Calculated properties

HSE06 run on hexagonal In1 Pd1 (P6/mmm, No. 191), point defect Mg_In (site 2 of 2), 1 in 18 (remark: doubtful: it includes the strain energy of another functional's geometry) finished: energy of substitution = -0.1 eV
r2SCAN+rVV10+SOC run on monoclinic ordered In0.5Ga1.5NSb (C2, No. 5), point defect Cd_In, 1 in 4 (remark: doubtful: it includes the strain energy of another functional's geometry) finished: energy of substitution = 0.6 eV
HSE06 run on monoclinic B1 Cu1 Se2 (C2/m, No. 12), point defect I_Se (3-fold site), 1 in 16 (remark: doubtful: it includes the strain energy of another functional's geometry) finished: energy of substitution = 0.2 eV
PBEsol run on hexagonal C2 Cr4 Ge1 In1 (P-6m2, No. 187), point defect Al_Ge, 1 in 4 finished: energy of substitution = -0.1 eV
r2SCAN+SOC run on orthorhombic Al1 Ni4 Si3 Y2 (C222, No. 21), point defect Bi_Si (4-fold site), 1 in 9 (remark: doubtful: it includes the strain energy of another functional's geometry) finished: energy of substitution = 2.0 eV
optB86b-vdW run on 2H delafossite silver aluminum oxide, point defect B_Al, 1 in 8 (remark: doubtful: it includes the strain energy of another functional's geometry) finished: energy of substitution = 4.3 eV
PET-OMat-S (machine-learned potential) run on Ca4MgAg (P4/mmm), Cd substituting for Ag, 1 in 4 finished: energy of substitution = 0.0 eV
SevenNet-0 (machine-learned potential) run on tetragonal Ir3 Si1 (I4/mcm, No. 140), point defect Zn_Si, 1 in 8 finished: energy of substitution = 1.7 eV
BEEF-vdW run on orthorhombic Al4 Ga3 Mg1 Sr2 (C222, No. 21), point defect Ca_Sr, 1 in 6 (remark: doubtful: it includes the strain energy of another functional's geometry) finished: energy of substitution = 0.2 eV
MS0 run on monoclinic As1 Be1 Ge1 P1 (Cc, No. 9), point defect C_P, 1 in 8 (remark: doubtful: it includes the strain energy of another functional's geometry) finished: energy of substitution = 2.9 eV
HSE06 run on tetragonal Ca1 Ge1 Mg1 (P4/nmm, No. 129), point defect Sb_Ge, 1 in 8 (remark: doubtful: it includes the strain energy of another functional's geometry) finished: energy of substitution = -0.2 eV
LDA run on rhombohedral Ag1 F6 Na1 (R-3, No. 148), point defect Mg_Na, 1 in 4 finished: energy of substitution = -4.0 eV